Simulation summary

aminated (001)-oriented monoclinic HfO₂ with surface densities of 3.8 nm⁻² for bridging NH₂ and 3.8 nm⁻² for bridging OH, surface O atom (bonded to Hf, and to Mo of the adsorbate; 0.7 Å above the adsorbate-free surface's top heavy atom) beside reacted MoF6 (split into F5Mo (on O) and F (on Hf)), surface coverage 0.95 nm⁻²
functional: HSE06 ΔSCF on r2SCAN+rVV10 geometries
remark: its lab check passed, but had no case like this; the surface is metastable, as it has a lower form; other products may be lower; less sure, as electrons probably drifted into a level that the hole pulls down
O 1s BE (vs. E_vac of the adsorbate-free surface, one-point calibration to experiment): 536.05 eV
XPS chemical shift of O 1s from the substrate component: 1.35 eV

amorphous Al2O3 with 7.2 OH per nm², O atom (bonded to C and Hf; O-C 1.40 Å, O-Hf 1.93 Å) of intact adsorbed Hf(OiPr)4, coverage 0.45 per nm²
functional: PBEsol ΔSCF on r2SCAN+rVV10 geometries
remark: its lab check passed, but had no case like this; one small patch, and a learned potential made the glass; the surface is metastable, as it has a lower form
O 1s BE (vs. E_vac of the adsorbate-free surface, one-point calibration to experiment): 536.00 eV
XPS chemical shift of O 1s from the substrate component: -0.04 eV

hydroxylated hexagonal La₂O₃(0001) with a surface OH concentration of 10.0 × 10¹⁴ cm⁻², surface O atom (bonded to H and 2 La, and to Hf of the adsorbate; level with the adsorbate-free surface's top heavy atom) beside the adsorbed product of the step O-Hf(NMe2)3* + H2O → O-Hf(NMe2)2(OH)* + HNMe2 (earlier: Hf(NMe2)4 binds at O-H and loses NMe2 as HNMe2), surface coverage 0.83 nm⁻²
functional: PBEsol ΔSCF on r2SCAN+rVV10 geometries
remark: its lab check passed, but had no case like this; one of several forms of this termination; the surface is metastable, as it has a lower form; the product may have lower forms; a little less sure, as it converged slowly
O 1s BE (vs. E_vac of the adsorbate-free surface, one-point calibration to experiment): 534.80 eV

OH-terminated α-cristobalite SiO₂(101) bearing 4.9 single Si–OH groups per square nanometer, surface O atom (bonded to Si, and to Zr of the adsorbate; 0.3 Å below the adsorbate-free surface's top heavy atom) beside the adsorbed product of the step O-Zr(NEtMe)3* + NH3 → O-Zr(NH2)(NEtMe)2* + HNEtMe (earlier: Zr(NEtMe)4 binds at O-H and loses NEtMe as HNEtMe), surface coverage 0.61 nm⁻²
functional: PBEsol ΔSCF on r2SCAN+rVV10 geometries
remark: its lab check passed, but had no case like this; the product may have lower forms
O 1s BE (vs. E_vac of the adsorbate-free surface, one-point calibration to experiment): 536.27 eV
XPS chemical shift of O 1s from the substrate component: -1.67 eV